the reaction IrCp(CO)* → Ir(CO)* + (Cp)* on Si-terminated IrSi(011) (axes b < a < c) / harmonic transition-state theory on RPBE//rev-vdW-DF2 / log10 of the forward rate constant in s⁻¹ (200 °C) 11.3 / log10 of the forward rate constant in s⁻¹ (300 °C) 11.6 / log10 of the forward rate constant in s⁻¹ (400 °C) 11.8 / log10 of the backward rate constant in s⁻¹ (300 °C, per site at unit coverages) 6.8